Calculated properties

When ordered Hf0.5Zr0.5O2 (Pc, monoclinic) (+1.5% biaxial strain parallel to (100)) is calculated with PET-OMAD-S (machine-learned potential), the E_strain is 6.044 meV/atom and the average in-plane stress (tensile positive) is 5.535 GPa. We ran SevenNet-0 (machine-learned potential) on ZrHfCa2O6 (P4/mmm, tetragonal) and found that its volume is 14.1 Å³/atom. We ran DFT (PBEsol) on a 2D slab of titanium diselenide and found that its mean nearest-neighbour distance is 2.534 Å, its geometric thickness (center to center of the outermost atoms) is 3.114 Å, its lattice constant a is 3.463 Å and its average distance from the Se site to its 3 nearest neighbors is 2.534 Å. When SnGeSi (P-3m1, trigonal) (ε = -2.25% along [11-20], all other strain components zero) is calculated with PET-OMAD-S (machine-learned potential), the E_strain is 4.216 meV/atom and the σ_uniaxial (tensile > 0) is -2.410 GPa. When PdTiZr2Si4 (Pm, monoclinic) ([001] axis strained uniaxially by +3%) is calculated with DFT (PBEsol), the calculated electronic band gap is 0.00 eV. When TiHfN (Pmn21, orthorhombic) is calculated with DFT (PBE), the density of states within about 0.2 eV of the Fermi energy is 0.472 states/eV per atom. We ran DFT (PBEsol) on Al4P2AsSb (Pmm2, orthorhombic) ([010] axis strained uniaxially by +1%) and found that its maximum first-shell Al–neighbour separation r_max is 2.626 Å and its average strain perpendicular to the loading direction is -0.266 %. When V2Cs4S5 (Cm, monoclinic) (-0.8% biaxial strain parallel to (010)) is calculated with DFT (PBEsol) (remark: doubtful), the density of states within about 0.4 eV of the Fermi energy is 0.365 states/eV per atom and the degree of spin polarisation around EF is 92.11 %. We ran DFT (PBEsol) on titanium dihydride (I4/mmm, tetragonal) (fixed ZrH2 cell) and found that its density of states within about 0.2 eV of the Fermi energy is 0.403 states/eV per atom, its Fermi-surface average of vF is 2.439 10⁵ m/s, its arithmetic mean of the Voigt and Reuss shear moduli is 31.01 GPa, its VRH Young's modulus is 76.00 GPa, its single-crystal elastic constant C11 is 108.0 GPa and its single-crystal elastic constant C12 is 23.46 GPa. We ran DFT (PBE) on α-MnTe (P63/mmc) (-2% biaxial strain in the (0001) plane) and found that its maximum atom-resolved spin moment is 4.089 Bohr magnetons, its E_strain is 4.997 meV/atom, its average in-plane stress (tensile positive) is -1.641 GPa and its Fermi-surface average of vF is 3.303 10⁵ m/s. In experiments on unstrained MnTe (NiAs type, P63/mmc), the ordered moment is 5 μB (for Mn). When K2TaNbO6 (R3m) (at 4 GPa) is calculated with DFT (PBEsol) (remark: doubtful), the orientationally averaged effective hole mass (harmonic average) is 1.432 mₑ. When ordered Sn0.2Si0.8C (P3m1, trigonal) (-2.4% biaxial strain parallel to (0001)) is calculated with WC, the calculated direct band gap is 2.014 eV. We ran HSEsol on NbV2TiO8 (Cmmm, orthorhombic) (remark: doubtful: differences from other cells or methods may come from unequal k-meshes, smearings or other settings) and found that its maximum atom-resolved spin moment is 1.155 Bohr magnetons. When Al5Ta3 (P4/mmm, tetragonal) is calculated with PET-OMAD-S (machine-learned potential), the arithmetic mean of the Voigt and Reuss shear moduli is 74.33 GPa, the VRH Young's modulus is 189.1 GPa, the single-crystal elastic constant C11 is 192.8 GPa, the single-crystal elastic constant C12 is 130.2 GPa, the single-crystal elastic constant C13 is 90.09 GPa and the single-crystal elastic constant C33 is 238.7 GPa. We ran DFT (PBEsol) on Au2Cu2InSn (I4mm) (+3.38% shear strain between [110] and [001]) and found that its calculated electronic band gap is 0.00 eV. When W3Mo5N8 (P3m1) (+1% biaxial strain in the (0001) plane) is calculated with optB88-vdW (remark: doubtful: the average over energy may be far from the value at the Fermi level itself, and can even change the other way), the density of states within about 0.4 eV of the Fermi energy is 0.392 states/eV per atom. We ran r2SCAN meta-GGA on a 2D slab of ordered Hf0.5Ti0.5Se2 and found that its ionization potential is 5.56 eV. When NbCoBa2O6 (P4/mmm, tetragonal) is calculated with DFT (PBE) (remark: doubtful), the degree of spin polarisation around EF is -57.16 %. When Mg3P2 (Pn-3m) (+0.75% biaxial strain in the (111) plane) is calculated with SevenNet-0 (machine-learned potential) (remark: without LO-TO splitting), the highest-frequency Γ mode without LO–TO splitting is 320 cm⁻¹. We ran RPBE on AgNaClBr (R3m, rhombohedral) and found that its orientationally averaged effective hole mass (harmonic average) is 1.452 mₑ, its arithmetic mean of the Voigt and Reuss shear moduli is 4.45 GPa, its VRH Young's modulus is 12.52 GPa, its single-crystal elastic constant C11 is 30.59 GPa and its single-crystal elastic constant C12 is 19.58 GPa. We ran DFT (PBE) on wurtzite GaSb (P63mc) and found that its volume is 30.0 Å³/atom. We ran PBE0 on CuPt-ordered InGaAs2 (R3m) (remark: doubtful: the run may have ended in a false, metastable or unconverged electronic or spin state) and found that its calculated direct band gap is 1.113 eV. When Ga0.5In0.5As (alloy, F-43m) is measured, the band gap is 0.72 eV (polycrystal, 300 K, direct, n = 5e16 to 2.5e18 cm-3, photoconductivity). When triiron aluminide (Fm-3m, cubic) is calculated with DFT (PBEsol), the magnetization M is 1.49 μ_B/atom. Experiment gives it a saturation moment per atom of 1.3 μB. We ran DFT (PBE) on MnCoPd3Pt3 (Pmm2) and found that its magnetization M is 0.97 μ_B/atom. When NiPdPt2Si4 (Pm, monoclinic) (under biaxial strain of +2.4% in the (100) plane, other dimensions fixed) is calculated with DFT (PBEsol), the density of states within about 0.2 eV of the Fermi energy is 0.329 states/eV per atom. When PtTiSi2 (Pmmm, orthorhombic) ([010] axis strained uniaxially by -3.6%) is calculated with LAK, the density of states within about 0.4 eV of the Fermi energy is 0.502 states/eV per atom. When Ti2Sn2S7Se (P3m1, trigonal) is calculated with DFT-LDA (remark: doubtful: it includes the strain energy of another functional's geometry), the enthalpy of formation is -0.79 eV per atom. We ran DFT-LDA on Ti2LaKO6 (P4/mmm, tetragonal) and found that its volume is 11.5 Å³/atom. When L12 FePd3 is calculated with r2SCAN meta-GGA (remark: doubtful), the magnetization M is 1.11 μ_B/atom. Experiment gives FePd3 (Pm-3m) a saturation moment per atom of 1 μB (Cu3Au type, approximate value). We ran DFT (PBEsol) on GaScY6N8 (C2/m, monoclinic) (ε = +3% along [010], all other strain components zero) and found that its E_strain is 11.64 meV/atom and its σ_uniaxial (tensile > 0) is 9.268 GPa. We ran r2SCAN meta-GGA on D03 NiFe3 (pressurized to 3 GPa) and found that its calculated electronic band gap is 0.00 eV. We ran DFT (PBEsol) on InBAsSb (R3m) (remark: doubtful) and found that its density of states within about 0.2 eV of the Fermi energy is 0.329 states/eV per atom.